First-principles data

HfW2RuO8 [Cmm2], Cl substituting for O (site 1 of 4), 1 in 16; DFT (LDA) (remark: doubtful: it includes the strain energy of another functional's geometry); energy of substitution: 3.12 eV
CuGa$_{3}$La$_{2}$Zn$_{4}$ [C222], Zn-site In (site 3 of 3), site fraction 1/12; hybrid DFT (HSE06) (remark: doubtful); energy of substitution: -0.24 eV